[RPBE] molybdenite (MoS2) [P63/mmc], F_S–N_S center, 2H, expt. lattice, q = 0, defect point group C_3v: mean distance from N to 3 Mo neighbours (for the defect's N) = 1.983 Å, mean distance from F to 3 Mo neighbours (for the defect's F) = 2.300 Å